First-principles data

WPd4 (space group R-3m), (10-11) surface, 9.5 Å film; DFT-PBEsol; surface energy σ 2.17 J m⁻²
PdTaF6 (palladium tantalum fluoride) (space group C2/m), two-dimensional (2D) nanosheet, 1 monolayer; rVV10; density of states within about 0.2 eV of the Fermi energy 0.625 states/eV per atom
intermetallic Pt4PdNi5(101) surface (space group P4/mmm), 10.6 Å thick film; hybrid DFT (HSE06); net spin moment 0.79 μ_B/atom
intermetallic TiNb2Cu(110) surface (space group P4mm), 6.9 Å thick film; BEEF-vdW (remark: doubtful: it includes the strain energy of another functional's geometry); surface energy σ 2.04 J m⁻²